DFT results

Q: What does DFT-r2SCAN give for LaScTcO6 in C2?
A: The closest Tc–O contact distance is 1.79 Å, the closest Sc–O contact distance is 2.04 Å and the closest La–O contact distance is 2.38 Å.

Q: What does DFT-r2SCAN give for plutonium(IV) selenite in P21/c?
A: The closest Se–O contact distance is 1.68 Å and the closest Pu–O contact distance is 2.23 Å.

Q: What does r²SCAN+rVV10 give for SrLa6OsBr12 in R-3?
A: The closest La–Os contact distance is 2.83 Å, the closest La–Br contact distance is 3.03 Å and the closest Sr–Br contact distance is 3.04 Å.

Q: What does DFT-r2SCAN give for Ba3U2O4N3 in Immm?
A: The closest U–N contact distance is 2.14 Å, the closest U–O contact distance is 2.16 Å and the closest Ba–O contact distance is 2.64 Å.